First-principles data

compound, functional, "dTS(ad–Al), shortest, lowest-barrier hop [Å]", height above the topmost atom of the clean surface at the saddle point of the lowest-barrier hop [Å], "abs(μ_spin) on the adatom (Hirshfeld, easiest-hop saddle) [Bohr magnetons]"
a single Mn adatom on Al(111), r2SCAN+rVV10, 2.60, 2.03, 4.75